Simulation summary

MgDyKCl₆ (P3̄1c) | r2SCAN+rVV10 | energy spacing of the two uppermost valence bands 0.00 eV
C₁₅H₁₂ClNO₅ (P1̄) | r2SCAN+rVV10 | energy spacing of the two uppermost valence bands 0.00 eV
ZnK₃F₅ (I4/mcm) | r2SCAN meta-GGA | energy spacing of the two uppermost valence bands 0.00 eV
Fr2Rb5O2Br3 (I4/mmm) | r2SCAN+rVV10 | energy spacing of the two uppermost valence bands 0.00 eV
Li₄NaCl₅ (C2/m) | r2SCAN meta-GGA | energy spacing of the two uppermost valence bands 0.00 eV
FrAlSe2 (C2/c) | r2SCAN+rVV10 | energy spacing of the two uppermost valence bands 0.42 eV
KCs₂AsCl₆ (Fm3̄m) | r2SCAN+rVV10 | energy spacing of the two uppermost valence bands 0.91 eV
Sr2ZnZrSe5 (Cmc21) | r2SCAN+rVV10 | energy spacing of the two uppermost valence bands 0.00 eV
Zn₂K₃HF₆ (I4/mmm) | r2SCAN meta-GGA | energy spacing of the two uppermost valence bands 1.23 eV
Rb₅I₄Br (Immm) | r2SCAN+rVV10 | energy spacing of the two uppermost valence bands 0.00 eV
CdSrAsI (R3̄m) | r2SCAN+rVV10 | energy spacing of the two uppermost valence bands 0.00 eV
CuBaTeF (P4/nmm) | r2SCAN meta-GGA | energy spacing of the two uppermost valence bands 0.00 eV
CdTl₂K₂F₆ (C2/m) | r2SCAN meta-GGA | energy spacing of the two uppermost valence bands 0.42 eV
KNa3Al4Se6 (C2/m) | r2SCAN+rVV10 | energy spacing of the two uppermost valence bands 0.97 eV
MgCaBaBr₆ (P3̄1c) | r2SCAN+rVV10 | energy spacing of the two uppermost valence bands 0.00 eV
SnRuZrMg (F4̄3m) | r2SCAN meta-GGA | energy spacing of the two uppermost valence bands 0.00 eV
Hg₃Bi₂S₂Cl₈ (C2/m) | r2SCAN+rVV10 | energy spacing of the two uppermost valence bands 0.01 eV
Cs4PoO4 (P-1) | r2SCAN+rVV10 | energy spacing of the two uppermost valence bands 0.01 eV
ZrHgTeO₆ (P3̄1c) | r2SCAN meta-GGA | energy spacing of the two uppermost valence bands 0.29 eV
Ti(N₃)Cl₃ (titanium azide trichloride) (P1̄) | r2SCAN+rVV10 | energy spacing of the two uppermost valence bands 0.04 eV
Al₂ZnSe₂S₂ (Pm) | r2SCAN meta-GGA | energy spacing of the two uppermost valence bands 0.68 eV
C15H13N3O4 (P21) | r2SCAN+rVV10 | energy spacing of the two uppermost valence bands 0.02 eV
SnBa₂CsS₄Cl (I4/mcm) | r2SCAN+rVV10 | energy spacing of the two uppermost valence bands 0.00 eV
Cu2HgI4 (P-42m) | r2SCAN+rVV10 | energy spacing of the two uppermost valence bands 0.00 eV